Formula  Symmetry  System  Functional  Remark  D(E) averaged from about 0.2 eV below to about 0.2 eV above E_F [states/eV per atom]
RbOsOBr4  C2/m  -  TASK  doubtful: the average over energy may be far from the value at the Fermi level itself, and can even change the other way  0.848
Al2Ni2LaMg  #164  on the lattice of MgLaNi2Ga2  r2SCAN meta-GGA  -  0.596